Q: What does MS-B86bl give for Mn1 Sc1 Si2 Ti1 (space group C2/m) (remark: doubtful: it includes the strain energy of another functional's geometry)?
A: The energy of formation is -0.55 eV per atom.

Task: estimate the r2SCAN+D3(BJ) result for Br3 C1 F1 (space group Pnma).
Answer: energy of formation -0.50 eV per atom

Task: estimate the BEEF-vdW result for NbRuCoAl (space group Pmmm) (remark: doubtful: it includes the strain energy of another functional's geometry).
Answer: energy of formation -0.40 eV per atom

Task: estimate the HSE06 result for Mg5Pd4Fe (space group P4/mmm) (remark: doubtful: it includes the strain energy of another functional's geometry).
Answer: energy of formation -0.63 eV per atom

Task: estimate the HSE06 result for Cu1 S3 Ti1 (space group P21/m) (remark: doubtful: it includes the strain energy of another functional's geometry).
Answer: energy of formation -0.72 eV per atom

Q: What does MACE-MPA-0 (machine-learned potential) give for Co3 Fe5 (space group I4/mmm)?
A: The energy of formation is -0.05 eV per atom.

Q: What does r2SCAN give for Fe1 S5 Te1 V2 (space group Cm) (remark: doubtful: it includes the strain energy of another functional's geometry)?
A: The energy of formation is -0.65 eV per atom.

Task: estimate the r2SCAN result for Ni2 Rh1 W1 (space group I4/mmm).
Answer: energy of formation -0.07 eV per atom

Task: estimate the PBEsol result for Ca1 Pt2 Sn1 Zn1 (space group P4/nmm).
Answer: energy of formation -0.68 eV per atom

Task: estimate the r2SCAN result for Ba2 Ru1 S6 Sr1 (space group I4/m).
Answer: energy of formation -1.39 eV per atom

Task: estimate the PET-MAD-S 1.6 (machine-learned potential) result for Bi1 Ge2 Sb1 Se6 (space group Cm).
Answer: energy of formation -0.20 eV per atom

Q: What does r2SCAN give for As1 Cs1 In1 (space group C2/m)?
A: The energy of formation is -0.58 eV per atom.

Q: What does HSE06 give for Mg2 Se4 Te1 Zn3 (space group Imm2)?
A: The energy of formation is -1.00 eV per atom.

Task: estimate the r2SCAN result for Ga1 Nb1 O6 Sr2 (space group I4/m).
Answer: energy of formation -3.02 eV per atom

Task: estimate the PET-OMat-S (machine-learned potential) result for Ir1 Mo1 Si1 (space group Pnma).
Answer: energy of formation -0.53 eV per atom

Task: estimate the PBEsol+SOC result for Cu1 Po1 (space group F-43m).
Answer: energy of formation 0.27 eV per atom

Task: estimate the LDA result for Au2InSn (space group Cm) (remark: doubtful: it includes the strain energy of another functional's geometry).
Answer: energy of formation 0.01 eV per atom

Task: estimate the PBEsol result for KRuAlH6 (space group P312).
Answer: energy of formation -0.28 eV per atom

Task: estimate the PBEsol result for Fe2 Ta4 Ti1 V1 (space group P4/mmm).
Answer: energy of formation -0.12 eV per atom

Task: estimate the r2SCAN result for Al2 Dy1 Ni1 (space group Cmcm) (remark: doubtful: it includes the strain energy of another functional's geometry).
Answer: energy of formation -0.65 eV per atom

Task: estimate the LDA result for Cd2 Hg1 S1 Se2 (space group Cm).
Answer: energy of formation -0.46 eV per atom

Q: What does PBEsol give for Ge3Si3C4 (space group R3m)?
A: The energy of formation is 0.56 eV per atom.

Task: estimate the rVV10 result for Ta3ReS6Se2 (space group Imm2).
Answer: energy of formation -0.93 eV per atom

Q: What does HSE06 give for H6 Lu1 Rh1 (space group R-3m) (remark: doubtful: it includes the strain energy of another functional's geometry)?
A: The energy of formation is -0.45 eV per atom.

Q: What does PET-MAD-S 1.6 (machine-learned potential) give for S1 Sc6 Si1 Te4 (space group C2/m)?
A: The energy of formation is -1.39 eV per atom.

Task: estimate the PET-MAD-S 1.6 (machine-learned potential) result for Cd4 Se5 Te1 Zn2 (space group P3m1).
Answer: energy of formation -0.72 eV per atom

Task: estimate the MACE-MPA-0 (machine-learned potential) result for B4 In1 P1 Sb4 (space group I-4).
Answer: energy of formation 0.31 eV per atom

Task: estimate the PBE+U result for Gd3Pd6Sb5 (space group Pmmn).
Answer: energy of formation -0.83 eV per atom

Q: What does rVV10 give for C18H10Cl2O2Te2 (space group P-1)?
A: The energy of formation is -0.13 eV per atom.

Q: What does PBEsol give for Cu1 Fe1 Hf4 P2 (space group Pm)?
A: The energy of formation is -0.88 eV per atom.

Task: estimate the LDA result for Ag1 Br4 Cu1 Zn1 (space group P1) (ordered P1 structure with 67% unlike-atom pairs) (remark: doubtful: it includes the strain energy of another functional's geometry).
Answer: energy of formation -0.71 eV per atom

Q: What does vdW-DF give for ordered Hf0.4Ti0.6N (space group I4/mmm) (remark: doubtful: it includes the strain energy of another functional's geometry)?
A: The energy of formation is -1.88 eV per atom.